First-principles data

crystal; space group; case; functional; remark; result
rhombohedral Sc2SnAs; #166; Lu substitutional on Sc (Lu_Sc), 1 in 14; DFT-HSE06; -; electronic DOS in a window of about ±0.4 eV centered on the Fermi energy 0.292 states/eV per atom
monoclinic lead monosulfide; #11; Sn substitutional on Pb (Sn_Pb) (6-fold site), 1 in 16; DFT-HSE06; doubtful: it includes the strain energy of another functional's geometry; substitution energy 0.3 eV
monoclinic Sb6STe8; #8; 2D form, 2 layers; rVV10; doubtful; electron affinity 4.9 eV
triclinic Pb4Cd2O4BrCl3; #1; -; r2SCAN+rVV10; -; me* 0.47 m_e